When the reaction O-[C4H12NSi]* + CoCp2 → O-Co(C5H5)* + [C4H12NSi]C5H5 (CoCp2 = bis(cyclopentadienyl)cobalt) at a full inhibitor layer of bis(dimethylamino)dimethylsilane (bound by SiMe2(NMe2)2 + H* → SiC4H12N* + C2H7N; 2.1 per nm²), less one molecule per cell, on amorphous SiO2 with 4.1 OH per nm² (1.45 nm² cell, gas at 10 Pa) is calculated with transition-state theory on optB88-vdW//r²SCAN+rVV10 (remark: not checked against measurements; from a constrained structure, not a true saddle; one patch of a glass that a learned potential made; the final products' energy is unknown; the reference layer relaxed to a lower form; the slab has a lower form; with estimated vibrations), the common logarithm of the net per-site reaction rate in s⁻¹ at 150 °C, competition from other reactions ignored is -29.7, the common logarithm of the net per-site reaction rate in s⁻¹ at 250 °C, competition from other reactions ignored is -24.2 and the common logarithm of the net per-site reaction rate in s⁻¹ at 350 °C, competition from other reactions ignored is -20.4. When H_i near the SiO2/4H-SiC(1-100) interface (0.1 Å into the 4H-SiC from interface 1, bonded to 1 O at charge +1, bonded to 1 O at charge -1, Fermi level at the VBM of 4H-SiC, against H2 molecules) is calculated with HISS (remark: one site in one model; its depth differs with its charge; not checked against measurements), the ΔHf (q = +1) is -1.41 eV. We ran PBE0-D3(BJ)//ωB97X-D3(BJ) on H⁻ production by DEA to gas-phase SbHF2 with SbF2 as the neutral fragment (remark: not checked against measurements) and found that its minimum energy thermochemically required for the reaction at 0 K is 2.01 eV. When Li on Ta's site in amorphous Ta36Si14N50 (mean over sites) is calculated with PBEsol on r²SCAN geometries (remark: not checked against measurements; a learned potential made the glass; only 1 site gave a value), the E_sub with μ_Li and μ_Ta set to the bulk elements is 0.03 eV. We ran ωB97M(2)//PBE0-D3(BJ) on the gas-phase reaction SnCl → Sn + Cl (remark: spin-orbit coupling is treated only roughly) and found that its bond dissociation enthalpy at 298 K is 361.0 kJ mol⁻¹. We ran r²SCAN+rVV10 on a free-standing (011) film of 8 cation layers cut from monoclinic (P21/c) Hf0.5Zr0.5O2 (Hf and Zr in alternate planes, 1×2 cell, bare) (remark: not checked against measurements; the k-mesh can miss a band edge) and found that its bulk-referenced electron affinity (average of the two surfaces) is 2.05 eV. We ran DFT-LDA on Ca2ZrO4 (Ruddlesden-Popper) ((001) film at 0% biaxial strain, space group Pbca, the ideal Ruddlesden-Popper cell's axes a ≤ b, single domain at 0 K and fixed strain) (remark: not checked against measurements) and found that its Tr(ε_static)/3 is 20.7, its out-of-plane static dielectric constant is 15.0, its εa(0) is 23.6, its static εr along b is 23.6 and its c-axis static κ is 15.0. When the reaction P (adatom) + Si (top layer) → P (top layer) + Si (adatom) (an adatom's exchange into the top layer) on clean Si(001)-2×1, strained by −1.5% in its plane (2.29 nm² cell) is calculated with r²SCAN+rVV10, the zero-point correction to the activation barrier is -0.03 eV and the ZPE correction to the reaction energy is -0.01 eV. We ran r²SCAN+rVV10 on the reaction Ru(tmm)(CO)3 → C7H5O3Ru* + H* (by C-H scission; Ru(tmm)(CO)3 = tricarbonyl(trimethylenemethane)ruthenium) at a full inhibitor layer of (dimethylamino)trimethylsilane (bound by SiMe3(NMe2) → SiC5H14N* + ½ H2; 2.0 per nm²), less one molecule per cell, on bare W(110) slab (surface cell area 1.48 nm²) and found that its Bader partial charge on the reacting C atom in the transition-state structure is -0.62 e and its Bader partial charge on the reacting H atom in the transition-state structure is -0.16 e. We ran DLPNO-CCSD(T)/CBS//B3LYP-D4 plus ωB97M-V/SMD solvation on Si–N bond cleavage in Si(NH2)F2-NH2 (silicon nitride cluster model) via acid hydrolysis with aqueous H3O⁺ (associative pathway, 3 additional explicit waters, etchant concentration 1 mol/L) (remark: this method missed its lab check; another path, with a much lower barrier, may be taken instead; ωB97M-V's Si-N barriers are far below those from measured etch rates) and found that its Gibbs free energy barrier at 25 °C (largest rise from the reactants or any preceding minimum) is 61.5 kJ mol⁻¹ and its log10 k (Eyring, per bond, k in s⁻¹, 25 °C, 1 M etchant) is 2.0. We ran GGA-PBEsol on ZrO2 (monoclinic, P21/c) with an overall Y cation-site occupancy of 12.5%, a compensating O-site vacancy fraction of 3.12% and dopants filling in sequence consecutive cation planes parallel to the polar phase's ac plane (fully relaxed Zr28Y4O62 supercell) and found that its pseudocubic lattice parameter, shortest axis is 5.177 Å, its pseudocubic lattice parameter bpc, with apc ≤ bpc ≤ cpc is 5.230 Å and its longest pseudocubic lattice parameter is 5.307 Å. We ran r²SCAN on an O atom (bonded to 2 In and 1 Zn; 3.81 Å from the defect) at interstitial H (charge +1; as a hydroxyl; nearest metals Ga at 2.4 Å, In at 2.5 Å, In at 2.7 Å, In at 2.9 Å and In at 3.0 Å) in am-InGaZnO4 (remark: such values missed their lab check; a learned potential made the glass) and found that its oxygen-17 quadrupolar coupling C_Q is 5.04 MHz and its electric-field-gradient (EFG) asymmetry η is 0.32. We ran CCSD(T)//ωB97X-D3(BJ) on YBr3 → YBr2 + Br (gas phase) (remark: not checked against measurements) and found that its bond dissociation energy at 0 K is 4.65 eV. When dissociation of adsorbed cyclo[C(CH3)CH2CH2CH2CH2CH] into cyclo[C(CH3)CH2CH2CH2CHCH]* and H* on Mo(110) is calculated with harmonic transition-state theory on RPBE//rev-vdW-DF2 (remark: the reactant is unbound in this method, so this means little), the log10 of the forward rate constant in s⁻¹ at 200 °C is 12.0, the log10 of the forward rate constant in s⁻¹ at 300 °C is 12.2 and the log10 of the forward rate constant in s⁻¹ at 400 °C is 12.4. We ran HSE06-D3(BJ)//r²SCAN+rVV10 on the etch step (*Si)2(*SiH)SiH + HCl(g) → (*Si)2SiHCl + *SiH2 (HCl breaking the Si-Si dimer bond; biaxially strained by +2%) on H-terminated Si(100)-(2×1) (one H per dimer atom) (cell area 1.23 nm²) (remark: not checked against measurements) and found that its ΔE_ads prior to reaction (< 0 when bound) is -0.16 eV and its ΔE (separated reactants → product) is -0.97 eV. We ran r²SCAN+rVV10 on rescaled rev-vdW-DF2 geometries on N in place of one Ni atom 4.0 Å below the ferromagnetic Ni(111) surface (N relaxes off the site) (remark: the same calculation in rev-vdW-DF2 missed its lab check on pure metals) and found that its N_Ni defect formation energy with chemical potentials from gas-phase NH3 minus 3/2 H2 for N and the ferromagnetic elemental solid for Ni is 3.03 eV. When adsorbed cyclo-CH2CH2CH2CH2CHCH on the (10-15) surface of ruthenium is calculated with rev-vdW-DF2 (remark: this method missed its lab check), the adsorption energy ΔE_ads (exothermic negative) is -1.90 eV and the ΔEf [CH4(g)/H2(g) reference] is 3.33 eV. When Cl⁻ production by DEA to gas-phase Te(SiH3)Cl with Te(SiH3) as the neutral fragment is calculated with PBE0-D3(BJ)//ωB97X-D3(BJ) (remark: not checked against measurements), the minimum energy thermochemically required for the reaction at 0 K is -0.98 eV. We ran r²SCAN+rVV10 on the surface obtained by adsorbing 0.5 HF per nm² on the bare (111) face of bixbyite-structured Y2O3 (1.94 nm² supercell) (remark: from a provisional projection) and found that its mean F-Y ICOHP for added fluorine bonded to 3 Y is -2.06 eV and its ICOBI bond index of the F–Y bonds, averaged over added F with Y coordination number 3 is 0.23. We ran transition-state theory on ωB97M(2)//PBE0-D3(BJ) on the gas-phase reaction SnF4 + NH3 → SnF3(NH2) + HF (remark: not checked against measurements; the saddle lies below the separated products; the reactants first form a complex; the barrier from the reactants' complex may be much higher) and found that its lg(k′/s⁻¹) at 200 °C and 100 Pa coreactant partial pressure, pseudo-first-order is 2.9, its lg(k′/s⁻¹) at 300 °C and 100 Pa coreactant partial pressure, pseudo-first-order is 2.9 and its lg(k′/s⁻¹) at 400 °C and 100 Pa coreactant partial pressure, pseudo-first-order is 2.9. We ran ωB97M-V//ωB97X-D3(BJ) on homolytic cleavage of the V–H bond in gaseous VH (remark: not checked against measurements; a ground state's spin is unsure) and found that its bond dissociation energy at 0 K is 2.49 eV. We ran BEEF-vdW on rev-vdW-DF2 geometries on an ordered monolayer of the silanetriol C8H20O3Si (O-H* + R-Si(OH)3 → O-Si(OH)2R* + H2O, R = octyl) on β-Si3N4(0001) terminated with 6.0 OH nm⁻² and 6.0 NH nm⁻² (4 molecules/nm², 2 per cell) (remark: not checked against measurements; the silanes aren't cross-linked) and found that its SAM formation energy per molecule vs the unfunctionalized surface and gas-phase precursor (negative if exothermic) is -0.63 eV. We ran rev-vdW-DF2 on r²SCAN+rVV10 geometries on single Ni atom on S-deficient freestanding monolayer 1H-MoS2, two neighbouring S atoms removed from the top surface (remark: not checked against measurements; the top is a crossing of two electronic states; assumes that the spin changes freely) and found that its energy barrier for penetration through the sheet from above, measured from the landing site is 3.10 eV and its through-sheet diffusion barrier from below, starting at the landing site is 2.22 eV. We ran LC-ωPBE-D3(BJ)/SMD//B3LYP-D4 on the aqueous cleavage of the Si-H bond of SiH-H on an edge of a ten-atom cage cut from silicon and capped with H, as on a (100) face (a cluster model of silicon) by F⁻ (associative pathway, 3 additional explicit waters, etchant concentration 1 mol/L) (remark: this method missed its lab check) and found that its Gibbs free energy barrier at 25 °C (largest rise from the reactants or any preceding minimum) is 121.7 kJ mol⁻¹ and its log10 k (Eyring, per bond, k in s⁻¹, 25 °C, 1 M etchant) is -8.5.